First-principles data

Crystal, Symmetry, System, Theory, Remark, E_surf [J/m2], observed
C54-TiSi2, -, "(0 0 1) facet, film 10.7 angstroms in thickness", DFT-PBEsol, doubtful: it includes the strain energy of another functional's geometry, 2.22, -
orthorhombic MgCuAl2, Cmcm, "(0 0 1) facet, film 3.6 angstroms in thickness", DFT (LDA), doubtful: it includes the strain energy of another functional's geometry, 1.76, -
monoclinic TiTa2W3, P2/m, "(1 0 0) facet, film 5.6 angstroms in thickness", DFT-r2SCAN, doubtful: it includes the strain energy of another functional's geometry, 3.32, -
orthorhombic ordered LiTa0.5Nb0.5O3, Amm2, "(0 1 0) facet, film 6.6 angstroms in thickness", DFT-PBE, -, 0.11, -
rhombohedral ordered ZnS0.5Se0.5, R3m, "(11-20) facet, film 7.8 angstroms in thickness", PBE+D3(BJ), doubtful: it includes the strain energy of another functional's geometry, 0.58, -
rock salt MgO, -, "(1 1 0) facet, film 17.9 angstroms in thickness", SevenNet-l3i5 (machine-learned potential), -, 2.03, "MgO (Fm-3m): surface energy = 1.2 J/m² (single crystal, solid-vapour)"
ZnAl3C3, R3m, "(11-20) surface, 8.4 Å film", vdW-DF, doubtful: it includes the strain energy of another functional's geometry, 1.94, -
monoclinic ordered Sn0.5Ge0.5Te, Cm, "(0 1 0) facet, film 10.7 angstroms in thickness", revPBE, -, 0.23, -
α-cristobalite GeO2, -, "(0 0 1) facet, film 9.1 angstroms in thickness", LAK, doubtful: it includes the strain energy of another functional's geometry, 1.68, -
α-quartz SiO2, -, "(0001) facet, film 9.1 angstroms in thickness", MS2, doubtful: it includes the strain energy of another functional's geometry, 2.52, "SiO2 (quartz, P3121): mean surface energy = 0.78 J/m² (powder)"
trigonal Rb2PdC2, P-3m1, "(11-20) facet, film 10.7 angstroms in thickness", PET-OMAD-S (machine-learned potential), -, 0.26, -
Si2GeC, Cm, "(010) surface, 5.2 Å film", PET-OMAD-S (machine-learned potential), -, 1.07, -
CoNiAl2, P4/mmm, "(110) surface, 7.9 Å film", MEAM (force field), -, 1.50, -
hexagonal Au2InGa2, P63/mmc, "(0001) facet, film 12.8 angstroms in thickness", DFT (LDA), doubtful: it includes the strain energy of another functional's geometry, 1.00, -
C16 Zr2Ni, I4/mcm, "(1 0 1) facet, film 4.0 angstroms in thickness", DFT (LDA), doubtful: it includes the strain energy of another functional's geometry, 2.04, -
fcc Ir, Fm-3m, "(110) surface, 8.2 Å film", DFT (LDA), doubtful: it includes the strain energy of another functional's geometry, 3.45, -
CdZnTe2, I-42d, "(110) surface, 6.7 Å film", PET-OMat-S (machine-learned potential), -, 0.23, -
C14 CaMg2, -, "(10-10) facet, film 5.4 angstroms in thickness", DFT-r2SCAN, -, 0.69, -
zinc blende HgS, -, "(1 1 0) facet, film 10.4 angstroms in thickness", PBEsol+D3(BJ), doubtful: it includes the strain energy of another functional's geometry, 0.47, -
CdSnP2, P3m1, "(11-20) surface, 8.3 Å film", DFT-PBEsol, -, 0.48, -
rock salt ScN, Fm-3m, "(1 1 0) facet, film 9.6 angstroms in thickness", DFT-PBE, -, 2.60, -
fluorite-type CoSi2, -, "(1 1 1) facet, film 18.4 angstroms in thickness", PET-MAD-S 1.6 (machine-learned potential), -, 1.50, -
tetragonal NaMnP, P4/nmm, "(1 0 0) facet, film 11.1 angstroms in thickness", SevenNet-0 (machine-learned potential), -, 0.81, -
monoclinic WGeSi, Cm, "(0 1 0) facet, film 4.6 angstroms in thickness", MACE-MPA-0 (machine-learned potential), -, 1.47, -